Simulation summary

formula & case & theory & remark & result \\
\hline
gaseous SnH2(OMe)2 & name: dihydridodimethoxotin & ωB97M-V//ωB97X-D3(BJ) & not checked against measurements & vertical ionization energy 9.96 eV; adiabatic ionization energy 9.12 eV; adiabatic electron affinity 0.39 eV; anion vertical detachment energy 2.18 eV \\
gaseous HfCl(OMe)3 & name: chlorotrimethoxohafnium & ωB97M-V//ωB97X-D3(BJ) & not checked against measurements & vertical ionization energy 10.17 eV; adiabatic ionization energy 9.58 eV \\